DFT results

compound  space group  theory  remark  K/μ  speed of longitudinal sound waves [km s⁻¹]  transverse wave speed cT [km s⁻¹]  mean sound velocity vm [km s⁻¹]  ΘD [K]  κ_min [W/mK]
Zr2RhAl3  R-3m  r²SCAN  metallic, and in good metals electrons carry most of the heat  1.59  6.66  3.90  4.32  500  1.2